Hf-Cu-Sn compound HfCuSn in P6$_{3}$mc, no. 186 / r2SCAN / N(E) within ~0.2 eV of E$_{F}$: 0.356 states/eV per atom
barium lead platinum oxide BaPbPtO$_{3}$ in C2/m, no. 12 / r2SCAN+rVV10 / reciprocal of the direction-averaged inverse hole effective mass: 1.579 m₀